When BaIr$_{3}$Si$_{7}$ (space group No. 167) is calculated with DFT (r2SCAN), the mean Bader basin volume (Ba) is 19.5 Å³, the mean Bader basin volume (Ir) is 21.4 Å³ and the mean Bader basin volume (Si) is 13.4 Å³.
We ran r²SCAN+U on F$_{3}$Mn$_{2}$O (space group No. 38) and found that its mean Bader basin volume (Mn) is 8.9 Å³, its mean Bader basin volume (O) is 14.1 Å³ and its mean Bader basin volume (F) is 13.4 Å³.
When AgBa$_{2}$N (space group No. 63) is calculated with r²SCAN+rVV10, the mean Bader basin volume (Ba) is 28.1 Å³, the mean Bader basin volume (Ag) is 34.8 Å³ and the mean Bader basin volume (N) is 19.3 Å³.
When C$_{7}$H$_{5}$Cl$_{3}$O (space group No. 14) is calculated with r²SCAN+rVV10, the mean Bader basin volume (C) is 9.4 Å³, the mean Bader basin volume (H) is 6.1 Å³, the mean Bader basin volume (O) is 12.8 Å³ and the mean Bader basin volume (Cl) is 29.2 Å³.
When Br$_{6}$CoSn$_{2}$ (space group No. 15) is calculated with r²SCAN+U+rVV10, the mean Bader basin volume (Co) is 14.4 Å³, the mean Bader basin volume (Sn) is 24.8 Å³ and the mean Bader basin volume (Br) is 38.3 Å³.
We ran r²SCAN+U on F$_{6}$MgV (space group No. 5) and found that its mean Bader basin volume (Mg) is 4.6 Å³, its mean Bader basin volume (V) is 6.4 Å³ and its mean Bader basin volume (F) is 13.5 Å³.
We ran DFT (r2SCAN) on CaScSe$_{2}$ (space group No. 166) and found that its mean Bader basin volume (Ca) is 13.5 Å³, its mean Bader basin volume (Sc) is 11.8 Å³ and its mean Bader basin volume (Se) is 32.9 Å³.
When Fe11Co5 (space group P4/mmm) is calculated with DFT (r2SCAN), the mean Bader basin volume (Fe) is 11.2 Å³ and the mean Bader basin volume (Co) is 11.9 Å³.
We ran DFT (r2SCAN) on GaPd$_{3}$Pt (space group No. 62) and found that its mean Bader basin volume (Pd) is 15.3 Å³, its mean Bader basin volume (Pt) is 17.5 Å³ and its mean Bader basin volume (Ga) is 11.0 Å³.
When Mg4TaPd15 (space group P4/mmm) is calculated with DFT (r2SCAN), the mean Bader basin volume (Mg) is 5.4 Å³, the mean Bader basin volume (Ta) is 12.7 Å³ and the mean Bader basin volume (Pd) is 18.0 Å³.
When AmB$_{2}$HfO$_{6}$ (space group No. 167) is calculated with DFT (r2SCAN), the mean Bader basin volume (Am) is 21.5 Å³, the mean Bader basin volume (Hf) is 9.9 Å³, the mean Bader basin volume (B) is 1.6 Å³ and the mean Bader basin volume (O) is 14.5 Å³.
We ran DFT (r2SCAN) on CuNiTi (space group No. 62) and found that its mean Bader basin volume (Ti) is 9.6 Å³, its mean Bader basin volume (Ni) is 14.5 Å³ and its mean Bader basin volume (Cu) is 13.8 Å³.
When RaCl2·2H2O (space group P21/c) is calculated with DFT (r2SCAN), the mean Bader basin volume (Ra) is 29.2 Å³, the mean Bader basin volume (O) is 17.6 Å³, the mean Bader basin volume (H) is 2.1 Å³ and the mean Bader basin volume (Cl) is 32.7 Å³.
We ran DFT (r2SCAN) on Hf$_{3}$Ir$_{2}$Mn (space group No. 65) and found that its mean Bader basin volume (Hf) is 12.8 Å³, its mean Bader basin volume (Mn) is 16.0 Å³ and its mean Bader basin volume (Ir) is 23.0 Å³.
We ran r²SCAN+rVV10 on monoclinic C2H2CdClN3 (space group C2/c, no. 15) and found that its mean Bader basin volume (Cd) is 15.7 Å³, its mean Bader basin volume (C) is 11.0 Å³, its mean Bader basin volume (N) is 11.6 Å³, its mean Bader basin volume (H) is 5.6 Å³ and its mean Bader basin volume (Cl) is 31.1 Å³.
We ran DFT (r2SCAN) on CaO$_{12}$Sn$_{4}$Zn$_{3}$ (space group No. 204) and found that its mean Bader basin volume (Ca) is 11.9 Å³, its mean Bader basin volume (Zn) is 10.1 Å³, its mean Bader basin volume (Sn) is 9.5 Å³ and its mean Bader basin volume (O) is 12.5 Å³.
We ran DFT (r2SCAN) on MgPt$_{6}$Zr (space group No. 123) and found that its mean Bader basin volume (Mg) is 5.0 Å³, its mean Bader basin volume (Zr) is 11.2 Å³ and its mean Bader basin volume (Pt) is 18.2 Å³.
When K3Bi2(AsO4)3 (space group C2/c) is calculated with DFT (r2SCAN), the mean Bader basin volume (K) is 18.8 Å³, the mean Bader basin volume (Bi) is 18.3 Å³, the mean Bader basin volume (As) is 7.9 Å³ and the mean Bader basin volume (O) is 16.0 Å³.
We ran r²SCAN+rVV10 on As$_{2}$Ba$_{2}$Ga$_{2}$P (space group No. 12) and found that its mean Bader basin volume (Ba) is 28.2 Å³, its mean Bader basin volume (Ga) is 17.3 Å³, its mean Bader basin volume (As) is 33.3 Å³ and its mean Bader basin volume (P) is 29.5 Å³.
We ran DFT (r2SCAN) on Bi$_{2}$MgNi$_{2}$Ti (space group No. 122) and found that its mean Bader basin volume (Mg) is 6.2 Å³, its mean Bader basin volume (Ti) is 11.9 Å³, its mean Bader basin volume (Ni) is 17.8 Å³ and its mean Bader basin volume (Bi) is 30.1 Å³.
When Pd$_{6}$Pt$_{2}$V$_{3}$ (space group No. 2) is calculated with DFT (r2SCAN), the mean Bader basin volume (V) is 10.2 Å³, the mean Bader basin volume (Pd) is 15.8 Å³ and the mean Bader basin volume (Pt) is 17.9 Å³.
We ran DFT (r2SCAN) on ordered SrCuSb$_{0.5}$P$_{0.5}$ (space group No. 187) and found that its mean Bader basin volume (Sr) is 19.1 Å³, its mean Bader basin volume (Cu) is 18.9 Å³, its mean Bader basin volume (Sb) is 35.0 Å³ and its mean Bader basin volume (P) is 30.0 Å³.
We ran DFT (r2SCAN) on Ni7PdPt3 (space group P1) and found that its mean Bader basin volume (Ni) is 10.5 Å³, its mean Bader basin volume (Pd) is 14.3 Å³ and its mean Bader basin volume (Pt) is 16.4 Å³.
When Ca$_{2}$Ge$_{3}$Pt$_{4}$Zr (space group No. 115) is calculated with DFT (r2SCAN), the mean Bader basin volume (Ca) is 13.4 Å³, the mean Bader basin volume (Zr) is 14.4 Å³, the mean Bader basin volume (Pt) is 24.8 Å³ and the mean Bader basin volume (Ge) is 17.4 Å³.